DFT results

SrCuGe [I41md] by r²SCAN => absorption of a small sphere in water (400 to 700 nm) 32 μm²/μm³, absorption of a small sphere in water (700 to 1350 nm) 7.5 μm²/μm³
NiPt3Ge4 [Pm] by r²SCAN => absorption of a small sphere in water (400 to 700 nm) 12 μm²/μm³, absorption of a small sphere in water (700 to 1350 nm) 5.7 μm²/μm³
Ag3ZnGa3 [P63/m] by r²SCAN => absorption of a small sphere in water (400 to 700 nm) 6.8 μm²/μm³, absorption of a small sphere in water (700 to 1350 nm) 1.7 μm²/μm³
Y3RuAu2 [P4/mmm] by r²SCAN => absorption of a small sphere in water (400 to 700 nm) 25 μm²/μm³, absorption of a small sphere in water (700 to 1350 nm) 7.0 μm²/μm³
Mg5Ni [Pmma] by r²SCAN => absorption of a small sphere in water (400 to 700 nm) 9.9 μm²/μm³, absorption of a small sphere in water (700 to 1350 nm) 2.9 μm²/μm³
La3Pd8Ga3 [C2/m] by r²SCAN => absorption of a small sphere in water (400 to 700 nm) 18 μm²/μm³, absorption of a small sphere in water (700 to 1350 nm) 5.4 μm²/μm³
ThCd2Sn [P4/mmm] by r²SCAN => absorption of a small sphere in water (400 to 700 nm) 21 μm²/μm³, absorption of a small sphere in water (700 to 1350 nm) 4.4 μm²/μm³
LaFeNi3Cu [P-6m2] by r²SCAN => absorption of a small sphere in water (400 to 700 nm) 15 μm²/μm³, absorption of a small sphere in water (700 to 1350 nm) 3.9 μm²/μm³
YNi2Sn2 [C2/m] by r²SCAN => absorption of a small sphere in water (400 to 700 nm) 16 μm²/μm³, absorption of a small sphere in water (700 to 1350 nm) 8.9 μm²/μm³
ScNi2In2 [P4/nmm] by r²SCAN => absorption of a small sphere in water (400 to 700 nm) 17 μm²/μm³, absorption of a small sphere in water (700 to 1350 nm) 5.7 μm²/μm³
ScZr4Zn [P4/mmm] by r²SCAN => absorption of a small sphere in water (400 to 700 nm) 15 μm²/μm³, absorption of a small sphere in water (700 to 1350 nm) 5.3 μm²/μm³
SrAgGa2Al [I-4m2] by r²SCAN => absorption of a small sphere in water (400 to 700 nm) 14 μm²/μm³, absorption of a small sphere in water (700 to 1350 nm) 8.6 μm²/μm³
La2PdPtSi4 [Amm2] by r²SCAN => absorption of a small sphere in water (400 to 700 nm) 18 μm²/μm³, absorption of a small sphere in water (700 to 1350 nm) 6.7 μm²/μm³
MoPdPt4 [C2/m] by r²SCAN => absorption of a small sphere in water (400 to 700 nm) 8.1 μm²/μm³, absorption of a small sphere in water (700 to 1350 nm) 2.7 μm²/μm³
tin ditelluride [P-3m1] by r2SCAN+rVV10 => absorption of a small sphere in water (400 to 700 nm) 13 μm²/μm³, absorption of a small sphere in water (700 to 1350 nm) 4.1 μm²/μm³
Sc4Pt2In5 [P2/m] by r²SCAN => absorption of a small sphere in water (400 to 700 nm) 18 μm²/μm³, absorption of a small sphere in water (700 to 1350 nm) 4.7 μm²/μm³